At the r2SCAN meta-GGA level, Ga3La2Pd4Sn (space group P-4m2) shows an average Bader charge of La of 1.61 e, an average Bader charge of Pd of -0.95 e, an average Bader charge of Ga of 0.16 e and an average Bader charge of Sn of 0.12 e.
At the r2SCAN meta-GGA level, Ga2Gd2OSc2 (space group I4/mmm) shows an average Bader charge of Gd of 1.40 e, an average Bader charge of Sc of 1.48 e, an average Bader charge of Ga of -2.13 e and an average Bader charge of O of -1.51 e.